optB88-vdW gives PbHg4SeTe4 (R3m) a formation energy of -0.17 eV atom⁻¹.
HSE06 gives BaSnP2O8 (C2/m) an average nearest-neighbor distance at the 6-coordinate Sn site of 2.032 Å.
r²SCAN gives In3Ga2As4Sb (R3m) (-1% biaxial strain in the (0001) plane) a theoretical band gap Eg of 0.00 eV.
PBEsol predicts that Ba3BeN2O (P4/mmm) has a me* of 0.50 m₀.
LDA (VWN) predicts that Be4IrAl (F-43m) has a theoretical Eg (direct) of 1.040 eV.
PBEsol predicts that Hg4Cd3Se2Te5 (R3m) has a Voigt–Reuss–Hill shear modulus of 13.88 GPa, an E_Hill of 37.65 GPa, an elastic tensor component C11 of 66.58 GPa, an elastic tensor component C12 of 34.57 GPa, an elastic tensor component C13 of 30.08 GPa and an elastic tensor component C33 of 70.80 GPa.
HSE06+BSE predicts that TaPO5 (P4/nmm) has an exciton binding energy (lowest direct state) of 1.529 eV, an optical gap (lowest bright exciton) of 5.130 eV and a n(589 nm) with excitonic effects of 1.963.
HSE06 predicts that ZrSn3Te7Se (Pm) has a theoretical band gap Eg of 0.00 eV.
HSE06 gives BaAu3Ag2 (P6/mmm) a lowest optical-branch frequency at the BZ center (negative for an imaginary mode) of 31.46 cm⁻¹.
WC gives Sr2AuP (R3m) (remark: doubtful) a mh* (harmonic average over directions) of 1.520 m₀.
SevenNet-l3i5 (machine-learned potential) gives MgPt2In (I4/mmm) ((001)-plane biaxial strain: +1.5%) a lowest optical-branch frequency at the BZ center (negative for an imaginary mode) of 90.13 cm⁻¹.
PBEsol predicts that Sn3Ge2Si3 (P3m1) (P = 1 GPa) has a density of electronic states g(E) within roughly 0.2 eV on either side of the Fermi level of 0.188 states/eV per atom.
PBEsol predicts that MgCd2HgSSe3 (Pm) has a formation energy of -0.65 eV atom⁻¹.
HSE12s gives Al2Rh (Pmmm) a density of electronic states g(E) within roughly 0.2 eV on either side of the Fermi level of 0.268 states/eV per atom.
HSE12s gives Mg6Hf2ZrIn3 (C2/m) a V/N of 21.3 Å³ per atom.
LDA predicts that Mg3ZnSe4 (Cm) has a me* of 0.15 m₀.
PBEsol predicts that Sc2TaAsO8 (Cmmm) has a transverse acoustic velocity vT in polycrystalline form of 4.142 km s⁻¹ and an elastic-constant Debye temperature TD of 615.4 K.
r²SCAN predicts that SrZn2In (F-43m) (on the lattice of SrMg2In) has a mean NN distance of 3.280 Å and an average nearest-neighbor distance at the 8-coordinate Zn site of 3.280 Å.
HSEsol+SOC gives SnPbSi (P-3m1) a density of electronic states g(E) within roughly 0.2 eV on either side of the Fermi level of 0.135 states/eV per atom.
vdW-DF-cx predicts that A15 Mo3Ge (Pm-3n) has a formation energy of -0.19 eV atom⁻¹. As measured, Mo3Ge (Pm-3n) has a formation enthalpy of -21 kJ/mol.
TPSS predicts that Zr3MoCu2 (P4/mmm) (remark: doubtful: it includes the strain energy of another functional's geometry) has a formation energy of -0.09 eV atom⁻¹.
r²SCAN gives Lu2N (P-3m1) (on the lattice of Y2N) an ab-plane electron-phonon resistivity at room temperature of 55.96 uOhm cm, a c-axis resistivity due to electron-phonon scattering at room temperature of 76.06 uOhm cm, an e-ph coupling constant of 0.586 and an electron mean free path at room temperature of 2.853 nm.
SCAN+rVV10 gives MgBe2HgTe4 (P-42m) a formation energy of -0.44 eV atom⁻¹.
vdW-DF2 gives YTeI (P4/nmm) a lowest optical-branch frequency at the BZ center (negative for an imaginary mode) of -50.91 cm⁻¹.
PBEsol gives TaW2Nb (C2/m) (same cell size and shape as TaW2Mo) an intrinsic resistivity at 300 K of 4.6 uOhm cm.
r²SCAN gives Zr2TiNbN4 (P3m1) a cell parameter a of 3.070 Å, a unit cell dimension c of 10.84 Å, a density ρ of 7.115 g/cm3 and a mean NN distance of 2.212 Å.
r²SCAN predicts that PbSe2 (Pa-3) ((111)-plane biaxial strain: +2.4%) has an E_strain of 3.522 meV atom⁻¹ and an average in-plane normal stress (+ tensile, − compressive) of 0.758 GPa.
rMS-RPBEl predicts that TiPtZn (Cmcm) (same cell size and shape as HfPtZn) has a density of electronic states g(E) within roughly 0.2 eV on either side of the Fermi level of 0.609 states/eV per atom.
HSE06 predicts that SrMgSn3 (I-4m2) has a lowest optical-branch frequency at the BZ center (negative for an imaginary mode) of 42.63 cm⁻¹.
HISS predicts that Zr2PtPd (Cmmm) (same cell size and shape as Ti2PtPd) has a theoretical band gap Eg of 0.00 eV.
HSEsol gives Na3Tl2Br5 (C2/m) a theoretical band gap Eg of 4.14 eV.
HISS gives InGa3TiSb5 (R3m) a magnetization M of 0.10 μ_B/atom.